DFT results

Crystal	Case	Functional	Remark	Transition level above valence band of amorphous In2O3 (+4/+3) [eV]	Transition level above valence band of amorphous In2O3 (+3/+2) [eV]	Transition level above valence band of amorphous In2O3 (+1/0) [eV]
O vacancy with added S near the amorphous HfO2/amorphous In2O3 interface	1.0 Å into the a-HfO2 from interface 1	HSE	one site in one model; a metastable level; this method missed its lab check	1.62	0.47	0.92